Simulation summary

We ran DFT-HSE06 on perovskite RbPdF3 and found that its HSE06 band gap is 3.61 eV.

When rhombohedral perovskite cesium germanium chloride is calculated with DFT-HSE06, the HSE06 band gap is 2.80 eV.